Simulation summary

compound  space group  theory  ρλ along the worst axis [×10⁻¹⁶ Ω m²]
tetragonal As1 Mg1 Pd1 Pt4  P4/mmm, no. 123  r2SCAN  18.3